1. polar Pca2_1 Hf0.5Zr0.5O2(001) slab between the (110) faces of two molybdenum electrodes shorted together, 8 cation planes thick, ordered alloy, bcc Mo strained to fit the film, abrupt single-domain model, polarization counted from cubic fluorite, with 1 O added for each outermost cation at its top interface, polarized toward the top interface: LDA on r2SCAN+rVV10 geometries (remark: not checked against measurements) top-interface CBO shift from the stoichiometric-interface value 0.08 eV
2. breakdown of Ir(CH2CHCH2)3* into Ir(CH2CHCH2)2* and CH2CHCH2* on an Ir(111) surface carrying a preadsorbed O layer of 7.4 atoms per nm², lateral cell area: 1.61 nm²: harmonic transition-state theory on r2SCAN+rVV10//rev-vdW-DF2 (remark: the same calculation in rev-vdW-DF2 missed its lab check on clean surfaces' barriers; may be too fast, as any rise to the separated fragments isn't counted) log10 of the forward rate constant in s⁻¹ at 200 °C 10.6, log10 of the forward rate constant in s⁻¹ at 300 °C 10.9, log10 of the forward rate constant in s⁻¹ at 400 °C 11.1
3. splitting of the silicon model compound SiH(SiH3)2-SiH3 at the Si-Si bond by the OH⁻ anion in water, 1 further explicit water, etchant at 1 mol/L, associative path: ωB97M-V/C-PCM//B3LYP-D4 (remark: this method missed its lab check; with so few waters the separated reactants lie too high, so the etchant seems too reactive) ΔGRC relative to isolated reactants (T = 25 °C) 32.6 kJ mol⁻¹, first transition-state free energy referenced to the reactants at infinite separation (silicon–oxygen bond formation, 25 °C) 16.5 kJ mol⁻¹, ΔG for forming the first intermediate, an adduct, from the separate reactants at 25 °C -13.3 kJ mol⁻¹, ΔG‡ of TS2 (Si–Si scission, 25 °C) measured from the separated reactants 2.9 kJ mol⁻¹, ΔG(IM2) relative to isolated reactants (bond cleaved, new group on central atom, T = 25 °C) -5.7 kJ mol⁻¹, free energy of the H-transfer transition state TS3 relative to the isolated reactants at 25 °C -0.8 kJ mol⁻¹
4. W(110)-(2×1)-O (θ = 1/2, 3-fold hollow sites), Cl atom (bonded to 3 W of the surface) of the adsorbed product of the step HfCl4 → HfCl3* + Cl*, areal coverage of 0.88 per square nanometer: r2SCAN ΔSCF on r2SCAN+rVV10 geometries (remark: not checked against measurements; the product may have lower forms) BE(Cl 2p3/2) + Φ(adsorbate-free surface) − BE(Cl 2p3/2, Cl bonded to Hf in HfCl4 gas) -1.86 eV, Cl 2p3/2 BE shift, initial-state part (adsorbate-free surface WF added, reference: Cl bonded to Hf in gas-phase HfCl4) 1.03 eV, Cl 2p3/2 BE shift due to final-state effects, referenced to Cl bound to Hf in HfCl4 vapor (WF of the adsorbate-free surface added to the BE) -2.89 eV